Calculated properties

With transition-state theory on r²SCAN+rVV10, we obtain for the reaction [C2H2N3]* + Ru(EtCp)2 → EtCp* + [C2H2N3]Ru(EtCp) (Ru(EtCp)2 = bis(ethylcyclopentadienyl)ruthenium) at a full inhibitor layer of 1,2,4-triazole (bound by triazole + OH* → C2H2N3* + H2O; 3.4 per nm²), less one molecule per cell, on amorphous SiO2 with 4.1 OH per nm² (1.45 nm² cell, gas at 10 Pa) (remark: not checked against measurements; a higher saddle may lie on the way; from a constrained structure, not a true saddle; one patch of a glass that a learned potential made; the by-product is still bonded; the slab has a lower form; with estimated vibrations) a log10 of the net rate per site in s⁻¹, ignoring competing reactions (150 °C) of -37.0, a log10 of the net rate per site in s⁻¹, ignoring competing reactions (250 °C) of -30.6 and a log10 of the net rate per site in s⁻¹, ignoring competing reactions (350 °C) of -26.2.